Computed values

HSE06 hybrid DFT gives an O vacancy whose neighbors include 2 N in place of 2 O, near the interface of a-Al2O3 on a-InGaZn4O7 (distance from interface 1 into the amorphous Al2O3: 0.1 Å) (remark: one site in one model; the defect moves or rebonds away from this site; includes a wider rearrangement of the stack; this method missed its lab check) a +4/+3 CTL referenced to the VBM of amorphous InGaZn4O7 of 1.41 eV and a +3/0 CTL referenced to the VBM of amorphous InGaZn4O7 of 1.93 eV.

TASK gives N on O's site with added H near the interface of amorphous HfO2 on amorphous InGaZn4O7 (2.7 Å into the amorphous InGaZn4O7 from interface 1) (remark: one site in one model; the glass itself may hold the carrier; the passivant doesn't stay bonded at the defect; includes a wider rearrangement of the stack; the same calculation in HSE06 missed its lab check) a +4/0 CTL referenced to the VBM of amorphous InGaZn4O7 of 0.66 eV.